Calculated properties

According to MS2, CaAuO2 in Cmmm (remark: doubtful: it includes the strain energy of another functional's geometry) has an energy of formation of -1.60 eV/atom.
At the MACE-MPA-0 (machine-learned potential) level, Ti2Rh2ZnCu in C2/m shows an energy of formation of -0.52 eV/atom.
At the r2SCAN level, monoclinic TaNb2W3Al2 in C2 shows an energy of formation of -0.15 eV/atom.
At the LAK level, cubic TaC shows an energy of formation of -0.66 eV/atom. As measured, it has a formation enthalpy of -142.7 kJ/mol (298.15 K).
According to PBEsol, trigonal Ru5Ni2Sn4 in P3m1 has an energy of formation of 0.05 eV/atom.
At the PET-MAD-S 1.6 (machine-learned potential) level, TaRu8 in I4/mmm shows an energy of formation of 0.02 eV/atom.
According to rVV10, triclinic C23H11F5O2S2 in P-1 has an energy of formation of -0.30 eV/atom.
According to r2SCAN, rhombohedral Y3Co7Pt2 in R-3m has an energy of formation of -0.32 eV/atom.
At the LDA level, rhombohedral Li2PbF6 in R3 (remark: doubtful: it includes the strain energy of another functional's geometry) shows an energy of formation of -2.56 eV/atom.
According to PET-OMat-S (machine-learned potential), W6Ru7 in R-3m has an energy of formation of 0.17 eV/atom.
At the r²SCAN+rVV10 level, monoclinic CdSn2O2I2 in C2/m shows an energy of formation of -1.17 eV/atom.
At the r2SCAN level, trigonal CoAu3Sn4 in P-3m1 shows an energy of formation of -0.08 eV/atom.
At the r2SCAN level, tetragonal HfFeIr2Co2Al2 in P-4m2 (remark: doubtful: it includes the strain energy of another functional's geometry) shows an energy of formation of -0.73 eV/atom.
According to r²SCAN+D4, monoclinic C5H8Te3 in C2/c (remark: doubtful: it includes the strain energy of another functional's geometry) has an energy of formation of 0.10 eV/atom.
At the MS0 level, tetragonal Ba2AuIn7 in P-4m2 (remark: doubtful: it includes the strain energy of another functional's geometry) shows an energy of formation of -0.52 eV/atom.
According to HSE06, Fe5Al4Si in P4/mmm (remark: doubtful: it includes the strain energy of another functional's geometry) has an energy of formation of 0.05 eV/atom.
According to rev-vdW-DF2, hexagonal IrPb in P63/mmc (remark: doubtful: it includes the strain energy of another functional's geometry) has an energy of formation of 0.27 eV/atom.
According to r²SCAN+rVV10+SOC, monoclinic C10H8N2 in P21/c has an energy of formation of 0.11 eV/atom.
At the r²SCAN-L level, cubic Cu2MnGa in Fm-3m shows an energy of formation of -0.08 eV/atom.
At the PET-OMAD-S (machine-learned potential) level, Zr2InN in R3m shows an energy of formation of -1.23 eV/atom.
At the r2SCAN level, tetragonal Y2SiWO8 in I-4 shows an energy of formation of -3.27 eV/atom.
At the r²SCAN-L level, tetragonal Fe2CdSi in P4/mmm (remark: doubtful) shows an energy of formation of 0.11 eV/atom.
At the WC level, BaMgC2N4 in R-3m shows an energy of formation of -0.68 eV/atom.
According to PET-OMAD-S (machine-learned potential), monoclinic Cd2HgMg2S4Se in C2 (C2 ordering, 61% unlike pairs) has an energy of formation of -0.77 eV/atom.
According to r2SCAN, SrB6 in Pm-3m has an energy of formation of -0.53 eV/atom. Experiment gives it a formation enthalpy of -50.4 kcal/mol (298 K).
According to r2SCAN, rhombohedral Sn7S6Te in R-3m has an energy of formation of -0.36 eV/atom.
At the r2SCAN level, orthorhombic CaTaNO2 in Imma shows an energy of formation of -2.61 eV/atom.
At the PET-OMAD-S (machine-learned potential) level, orthorhombic MgZn2HgSe4 in Ama2 shows an energy of formation of -0.68 eV/atom.
According to PBEsol, Na3CrO4 in I-42m has an energy of formation of -1.83 eV/atom.
According to PBEsol, Nb3W2Mo3 in Immm has an energy of formation of -0.12 eV/atom.
According to HSE06, orthorhombic Zr3TiTa2Ge4 in Amm2 has an energy of formation of -0.79 eV/atom.
According to PET-OMat-S (machine-learned potential), orthorhombic KInS2 in Pna21 has an energy of formation of -0.93 eV/atom.